DFT results

hexagonal CsCdSb (P63/mmc) by r2SCAN+rVV10 → E_form -0.5 eV atom⁻¹
monoclinic LiSr2SiO4F (P21/m) by r2SCAN → E_form -3.3 eV atom⁻¹